Crystal; Symmetry; Case; Theory; Result
CdHgSeTe (11-20) surface; R3m; 8.9 Å film; HSE06; ionisation energy 5.75 eV
NaCl-type thallium(I) bromide (110) surface; -; 13.9 Å film; PBEsol; "average nearest-neighbour interatomic distance 3.132 angstrom; film thickness t from the outermost nuclear positions 11.62 angstrom; minimum atomic pair distance r_min 3.100 angstrom"